Simulation summary

[r²SCAN+U and HSE06] monoclinic sodium iron(III) sulfate (space group C2/m): highest polar longitudinal frequency = 1313 cm-1
[r²SCAN and HSE06] Ag2SiF8 (space group C2/m): highest polar longitudinal frequency = 828 cm-1
[r²SCAN and HSE06] orthorhombic Y2BiIrO8 (space group Cmmm): highest polar longitudinal frequency = 770 cm-1
[r²SCAN+U and HSE06] tetragonal ZnFe2F6 (space group P42/mnm): highest polar longitudinal frequency = 533 cm-1
[r²SCAN+U and HSE06] monoclinic GaWMoO6 (space group Pc): highest polar longitudinal frequency = 821 cm-1
[r2SCAN] orthorhombic bismuth triborate (space group Pca21): highest polar longitudinal frequency = 1331 cm-1
[r²SCAN+U and HSE06] cubic Ba4MnSn3O12 (space group Im-3m): highest polar longitudinal frequency = 729 cm-1
[r2SCAN] ZnSiO3 (space group Pbca): highest polar longitudinal frequency = 1137 cm-1